Compound & Symmetry & Case & Method & Remark & Result \\
\hline
Sn-substituted ZrO$_{2}$ (monoclinic, P21/c) with a Sn cation fraction of 6.25% & - & polar-phase (111) in-plane lattice, ε$_{∥}$ = -2%, this phase in its lowest-energy epitaxial orientation, single quasirandom Zr$_{30}$Sn$_{2}$O$_{64}$ supercell & r²SCAN+rVV10 & the monoclinic phase is strongly distorted & mass density 5.963 g/cm3; effective polar phonon frequency ω$_{eff}$ 319 cm^-1 \\
Ir & Fm-3m, no. 225 & random substitution of iridium by rhodium, N$_{defects}$/N$_{sites}$ = 25.0/100 & DFT (PBEsol) & - & ρ 20.3 g/cm3; volumetric strain with respect to the ideal crystal with an equal number of sites (error bar of at least 0.5 percentage points) -1.2 % \\
Cu & Fm-3m & randomly placed Nb atoms on Cu sites, 5.8 per 100 lattice sites & DFT (PBEsol) & - & ρ 9.21 g/cm3; volumetric strain with respect to the ideal crystal with an equal number of sites (error bar of at least 0.5 percentage points) 4.4 % \\
Ru & P6$_{3}$/mmc, no. 194 & random substitution of ruthenium by molybdenum, N$_{defects}$/N$_{sites}$ = 3.1/100 & DFT (PBEsol) & - & ρ 12.6 g/cm3; volumetric strain with respect to the ideal crystal with an equal number of sites (error bar of at least 0.5 percentage points) 0.4 % \\